Li1 Nb1 P2 in R-3m
functional: PBEsol
DOS near E_F (about ±0.2 eV): 0.402 states/eV per atom
mean magnitude of the group velocity on the Fermi surface: 3.994 10⁵ m/s

Mo5 W1 in C2/m, biaxially strained by +3% in the (100) plane
functional: PBEsol
DOS near E_F (about ±0.2 eV): 0.592 states/eV per atom
total energy per atom referenced to zero strain: 37.01 meV atom⁻¹
average of the two in-plane principal stresses (tension taken as positive): 12.62 GPa

Au1 In1 in P4/mmm, +1% [001] uniaxial strain
functional: revPBE+D3(BJ)
DOS near E_F (about ±0.2 eV): 0.282 states/eV per atom
mean magnitude of the group velocity on the Fermi surface: 12.33 10⁵ m/s
total energy per atom referenced to zero strain: 0.691 meV atom⁻¹
uniaxial normal stress (compression negative): 1.316 GPa

CaS3 in Pmm2
functional: LAK
remark: doubtful
DOS near E_F (about ±0.2 eV): 0.151 states/eV per atom

ordered InP0.5Sb0.5 in Cm, biaxially strained by -1.5% in the (001) plane
functional: LDA
DOS near E_F (about ±0.2 eV): 0.399 states/eV per atom
total energy per atom referenced to zero strain: 3.455 meV atom⁻¹
average of the two in-plane principal stresses (tension taken as positive): -1.612 GPa

CsCl-type NiSi
functional: RPBE
DOS near E_F (about ±0.2 eV): 0.353 states/eV per atom
mean magnitude of the group velocity on the Fermi surface: 6.767 10⁵ m/s
energy difference ΔE with respect to the P213 phase: 129.3 meV atom⁻¹

B1 Co1 Pt1 in Ima2
functional: AM05
DOS near E_F (about ±0.2 eV): 0.873 states/eV per atom
spin polarization ratio near the Fermi energy: -36.39 %
highest spin moment of any atom: 0.568 μ_B

Ga1 In1 S1 Te2, 2D slab, at the lattice parameters of InSbSTe2
functional: LDA
DOS near E_F (about ±0.2 eV): 0.452 states/eV per atom